First-principles data

the reaction of SiF4 with CH3SH to form SiF3SCH3 and HF in the gas phase was studied in CCSD(T)//ωB97X-D3(BJ) (remark: the same calculation in ωB97M-V missed its lab check on activation energies), where its activation enthalpy at 298 K (from separated reactants, singlet path) equals 169.8 kJ/mol.